PBEsol run on PdIn2, (111)-oriented film, about 7 Å thick, with Zn for the outermost In (remark: doubtful) finished: DOS within ~0.2 eV of EF = 0.364 states/eV per atom
LDA run on La3PAs2 (Immm, no. 71) finished: DOS within ~0.2 eV of EF = 0.105 states/eV per atom